| Formula | Space group | Case | Theory | Remark | Result |
|---|---|---|---|---|---|
| full-Heusler MnNi2Sn | - | (111) slab, top layer a half layer of Mn, then Ni | r²SCAN | - | Mn surface-atom displacement along the outward normal, referenced to the slab center -0.19 Å |
| LaNi2Si | R-3m, rhombohedral | (10-11) slab, top layer Ni, then La | r²SCAN | - | work function Φ 3.5 eV |
| Ba6FO5 | C2/m, monoclinic | (131) slab, top layer Ba6FO5, then Ba6FO5 | r²SCAN | - | O surface-atom displacement along the outward normal, referenced to the slab center -0.23 Å; F surface-atom displacement along the outward normal, referenced to the slab center -0.16 Å |
| Ho2Al | Pnma | (100) surface, ending in Ho over Ho and Al | r²SCAN | - | surface energy 1.3 J/m² |
| 3C-CSi | - | interstitial K diffusion, singly positive, unpaired electrons: 2 | r²SCAN | If the spin changes on the way, to 0 unpaired electrons, the barrier in r2SCAN could be as low as 1.42 eV; If the spin changes on the way, to 0 unpaired electrons, the barrier in HSE06 could be as low as 1.24 eV; this method missed its lab check | E_mig for diffusion in three dimensions 1.58 eV |
| spinel MgGa2O4 | Fd-3m | (110) surface, ending in half a plane of Ga over O | r²SCAN | - | Ga surface-atom displacement along the outward normal, referenced to the slab center -0.32 Å |
| orthorhombic perovskite CaHfO3 | - | (100) slab, top layer 2 O, then CaO, from the bulk band edges | HSE | - | electron affinity (EA) 1.3 eV |
| CaMn2O4 | Pbcm | (010) surface, ending in 2 O over 2 Mn, from the bulk band edges | r²SCAN+U | - | valence band maximum below the vacuum level 6.9 eV |
| Al9BCaO18Zr | P63/m, hexagonal | neutral Al vacancy (V_Al), Wyckoff site 6h, x = 0.01, y = 0.34, z = 0.25, aluminum-rich growth | r²SCAN | - | E_f 12.8 eV |
| ferroelectric orthorhombic HfO2 | - | Sc-H pair (Sc_Hf–H_i) | HSE | - | metastable charge-state transition level (0/1-) referenced to the VBM 5.67 eV; metastable charge-state transition level (0/1-) under the CBM 0.42 eV; metastable charge-state transition level (1-/2-) referenced to the VBM 2.91 eV; metastable charge-state transition level (1-/2-) under the CBM 3.18 eV |
| B4Mn2Mo | Immm, orthorhombic | (011) slab, top layer a half layer of Mo, then Mn | r²SCAN | - | Mo surface-atom displacement along the outward normal, referenced to the slab center -0.23 Å |
| CoHfSi | Pnma, orthorhombic | dilute Fe impurity | r²SCAN | it replaces Co | E_sol at the solubility limit 0.19 eV; volume change of the host lattice 0.6 Å³ per solute atom; magnetic moment of the solute atom 1.5 Bohr magnetons |
| ordered Ga0.25Al0.75N | Pmn21, orthorhombic | C at the N position (C_N), site 2a: 0 0.17 0.39 | r²SCAN with HSE06 band edges | - | charge-state transition level (0/1-) referenced to the VBM 1.68 eV; charge-state transition level (0/1-) under the CBM 3.29 eV |
| AlN | P42/mnm | interstitial Al | r²SCAN with HSE06 band edges | - | charge-state transition level (0/1-) under the CBM 0.44 eV |
| chalcopyrite AgGaSe2 | - | Se vacancy (V_Se) | r²SCAN+rVV10 with HSE06 band edges | - | no-phonon line energy for hole trapping by the defect in charge state -1 1.08 eV; E_rel (h⁺ capture at q = -1) 0.21 eV; mean energy of the phonons coupled to hole capture by a centre of charge -1 19 meV; lower bound to the Huang-Rhys S factor for hole capture at a centre in charge state -1 11.1; classical energy barrier for hole capture by multiphonon emission at charge -1 0.92 eV; PL peak position for radiative hole capture by the -1 charge state 0.87 eV |
| SbSe3Te | P21/m, monoclinic | (001) slab, top layer Te, then Se and, on the other side, top layer Se, then Se and Sb | r²SCAN+rVV10 | - | directionally averaged mean tensile surface stress f 0.5 N/m |